Hf(NEtMe)4 adsorbed on bare Ti(0001) (associative (non-dissociative) adsorption at 0.64 nm⁻²) was studied in rev-vdW-DF2 (remark: at best metastable, as a reacted form is lower in r2SCAN+rVV10), where its closest bonding distance of adsorbate Hf to surface Ti equals 2.90 Å.